Simulation summary

With r²SCAN, we obtain for an O atom (bonded to 3 Ga; 2.20 Å from the defect) at interstitial H (charge +1; as a hydroxyl; nearest metals Ga at 2.3 Å, Ga at 2.8 Å, Ga at 2.9 Å, Zn at 2.9 Å and Ga at 3.1 Å) in amorphous Ga-Zn mixed oxide with a molar Ga-to-Zn ratio of 5:1 (remark: such values missed their lab check; a learned potential made the glass) a ¹⁷O QCC (C_Q) of -2.20 MHz and an asymmetry parameter η of the electric field gradient tensor of 0.83.
With r²SCAN, we obtain for an O atom (bonded to 3 In and 1 Zn at 1.93 to 2.29 Å) in amorphous In-Ga-Zn-O (In:Ga:Zn = 4:1:1) (defect-free quenched configuration #6) (remark: such values missed their lab check; a learned potential made the glass) a ¹⁷O QCC (C_Q) of -2.25 MHz and an asymmetry parameter η of the electric field gradient tensor of 0.45.
Calculations on an O atom (bonded to 1 In and 3 Zn; 3.92 Å from the defect) at an O vacancy holding one H (charge +1; as H on metal; the missing O was bonded to 1 In, 1 Ga and 1 Zn; nearest metals Zn at 1.9 Å, In at 2.2 Å, In at 3.0 Å, Zn at 3.1 Å and Zn at 3.1 Å) in amorphous In-Ga-Zn-O (In:Ga:Zn = 2:1:3) with HSE06 on r2SCAN geometries (remark: such values missed their lab check; a learned potential made the glass; includes a lasting rearrangement of the glass) yield a ¹⁷O QCC (C_Q) of -3.11 MHz.
With LAK on r2SCAN geometries, we obtain for an O atom (bonded to 1 Ga and 3 Zn; 3.01 Å from the defect) at an O vacancy with one H 3.4 Å away (charge -1; as H on metal; the missing O was bonded to 1 Ga and 3 Zn; the metals nearest to the vacant site are Zn at 1.5 Å, Ga at 1.6 Å, Zn at 2.8 Å, Zn at 3.3 Å and Zn at 3.4 Å) in amorphous In-Ga-Zn-O (In:Ga:Zn = 1:1:2) (remark: such values missed their lab check; a learned potential made the glass; metals trap two of the electrons, and in HSE06 such forms are almost never as stable as charge +1) a ¹⁷O QCC (C_Q) of 2.30 MHz.